{"compound": "methylated amorphous SiO2 (a model of SiOCH), with 2.8 Si-CH3 and 1.4 OH per nm²", "system": "bis(ethylcyclopentadienyl)ruthenium adsorbed on a full inhibitor layer of pivalic acid (bound by tBuCOOH + OH* → C5H9O2* + H2O; 0.7 per nm²), 1.45 nm² cell, gas at 10 Pa", "method": "transition-state theory on HSE06-D3(BJ)//r2SCAN+rVV10", "remark": "not checked against measurements; one patch of a glass that a learned potential made; the slab may have a lower form; with estimated vibrations", "common logarithm of the fraction of sites occupied by the intact molecule at equilibrium at 250 °C, disregarding reactions": -7.1}